Calculated properties

Crystal & Symmetry & Case & Method & Remark & Result & measured \\
\hline
alpha-beryllium sulphate & - & biaxial ε$_{∥}$ = -1%, (001) plane & PBEsol & - & bulk modulus 34 GPa & - \\
InGa$_{2}$N$_{3}$ & P3m1 & lattice fixed to that of InAl$_{2}$N$_{3}$ & GLLB-SC & - & theoretical smallest direct gap 1.469 eV & - \\
CoPtCuAl$_{3}$ & P4mm & - & PET-OMat-S (machine-learned potential) & without LO-TO splitting & highest zone-center phonon frequency 361 cm-1 & - \\
Ti$_{2}$Ag & I4/mmm & - & PET-OMAD-S (machine-learned potential) & - & volume 17 Å³/atom & - \\
B2 TiRu & Pm-3m & - & PBE & - & density of states within about 0.2 eV of the Fermi level 0.255 states/eV per atom; mean Fermi velocity 7.326 10⁵ m/s; Drude plasma energy (mean over directions) 4.998 eV; resistivity times mean free path, ρλ (mean over directions) 14.37 10⁻¹⁶ Ω m² & - \\
NaP$_{3}$ & R$\bar{3}$m & - & LDA & - & theoretical band gap 0.4 eV & - \\
TiTaN$_{2}$ & P$\bar{6}$m2 & - & PBEsol & without LO-TO splitting & highest zone-center phonon frequency 695 cm-1 & - \\
bcc lithium metal & - & biaxial ε$_{∥}$ = -1.5%, (111) plane & r2SCAN & - & resistivity from phonons at 300 K (in the basal plane) 9.886 μΩ cm; resistivity from phonons at 300 K (along c) 10.63 μΩ cm; electron-phonon coupling constant λ 0.454; electrons' mean free path at 300 K 12.69 nm & unstrained Li (Im-3m): resistivity = 8.55 μΩ cm (273 K, conductivity), resistivity = 8.55 μΩ cm (DC); unstrained Li (phase not stated): electron–phonon coupling constant = 0.4 (recommended thermodynamic lambda) \\